r2SCAN+rVV10 predicts that monoclinic GaInO3 has a compression modulus of 156 GPa. r2SCAN gives Mn7AuN2 [P4/mmm] a maximum magnetic moment on an individual atom of 4.22 μB, a magnetization of 1.54 T, a Fermi-level spin polarization magnitude of 19 % and a ferromagnetic stabilization energy relative to the lowest competing magnetic order of -129 meV per magnetic atom. HSE06, as a correction to r2SCAN+rVV10 gives the (110) surface of MgCdSn2P4 [I-4] (remark: about 0.5 eV less on a face of like energy) an IP (HSE06, most stable facet) of 5.73 eV and a depth of the HSE06 conduction band minimum below the vacuum level of 3.81 eV. r2SCAN gives Er3F3OS2 [Cc, monoclinic] a calculated density of 7.88 g/cm³ and an E_hull (compound itself excluded from the hull) of 42 meV per atom.